First-principles data

SrAs2Sc2O7 [R32]
functional: DFT (PBEsol)
elastic stiffness c13: 29.74 GPa
elastic stiffness c33: 50.28 GPa
elastic stiffness c44: 6.73 GPa
Hill-averaged Poisson ratio: 0.382
longitudinal sound speed in the polycrystalline material: 4.382 km/s
polycrystalline transverse sound velocity: 1.916 km/s

Pb2BiNbO6 [R3], on the lattice of Sn2BiNbO6
functional: rVV10
remark: without LO-TO splitting
ω_max(Γ): 673 1/cm